Calculated properties

Crystal & Space group & System & Method & Direction-averaged surface stress (tensile positive) [N/m] \\
\hline
TiFeSi (010) surface & Amm2, No. 38 & Ti-terminated, with Si beneath & r2SCAN meta-GGA & 2.2 \\
Rh3Ga5 & P-1 & (01-1) surface, ending in half a plane of Ga over 2 Ga and Rh & r2SCAN meta-GGA & 2.2 \\
cerium oxytelluride (Ce2O2Te) & I4/mmm, No. 139 & (103)-oriented surface, O-terminated, with Ce beneath & r2SCAN meta-GGA & 1.4 \\
Mn2Al9 (010) surface & P21/c, No. 14 & terminated by half a plane of Al, with Al, MnAl, Al, Al, Al, MnAl, Al, 2 Al and Al beneath & r2SCAN meta-GGA & 0.8 \\